Simulation summary

Compound & Symmetry & Theory & Remark & Result \\
\hline
orthorhombic NbVP2 & Imm2, orthorhombic & rVV10 & - & average Fermi velocity 2.383 10⁵ m/s \\
cubic Mg3ZnS4 & Pm-3m, cubic & DFT (r2SCAN) & without LO-TO splitting & top zone-centre optical mode 315 1/cm \\